crystal, case, method, remark, "Ga 1s binding energy shift in the initial-state approximation, relative to the Ga mean in the pristine film [eV]", initial-state Ga 1s core-level binding energy shift relative to the same atom in the defect-free structure [eV]
amorphous indium-gallium oxide (1:2 In:Ga), "Ga atom (bonded to 5 O; 3.58 Å from the defect) at interstitial H (charge -1; as H on metal; nearest metals Ga at 1.7 Å, Ga at 1.9 Å, In at 3.3 Å, Ga at 3.4 Å and Ga at 3.4 Å)", DFT (r2SCAN), "not checked against measurements; a learned potential made the glass; usually not the lowest form at this charge; without the cell's charged background, about 0.2 eV higher per unit of positive charge; with the core hole its sign may differ", 0.14, 0.01
amorphous Ga-Zn oxide (Ga:Zn = 2:1), "Ga atom (bonded to 5 O; to 4 O without the defect; 3.40 Å from the defect) at an O vacancy (charge +2; the missing O was bonded to 2 Ga and 1 Zn; nearest metals Zn at 2.2 Å, Ga at 2.9 Å, Ga at 3.4 Å, Ga at 3.4 Å and Zn at 3.4 Å)", DFT (r2SCAN), "not checked against measurements; a learned potential made the glass; includes a lasting rearrangement of the glass; without the cell's charged background, about 0.2 eV higher per unit of positive charge; with the core hole its sign may differ", -0.12, -0.27
amorphous gallium-zinc oxide (1:1 Ga:Zn), "Ga atom (bonded to 4 O; 3.52 Å from the defect) at an O vacancy (charge +2; the missing O was bonded to 2 Ga and 1 Zn; nearest metals Zn at 2.5 Å, Ga at 2.9 Å, Ga at 2.9 Å, Zn at 2.9 Å and Ga at 3.1 Å)", DFT (r2SCAN), "not checked against measurements; a learned potential made the glass; includes a lasting rearrangement of the glass; without the cell's charged background, about 0.2 eV higher per unit of positive charge; with the core hole its sign may differ", -0.22, -0.45
a-In–Ga–Zn–O with cation ratio In:Ga:Zn = 3:2:1, "Ga atom (bonded to 4 O; 3.69 Å from the defect) at an O vacancy (charge +2; the missing O was bonded to 1 In and 2 Ga; nearest metals In at 1.9 Å, Ga at 2.2 Å, Ga at 2.7 Å, Ga at 3.4 Å and Ga at 3.5 Å)", DFT (r2SCAN), "not checked against measurements; a learned potential made the glass; includes a lasting rearrangement of the glass; without the cell's charged background, about 0.2 eV higher per unit of positive charge; with the core hole its sign may differ", -0.28, -0.34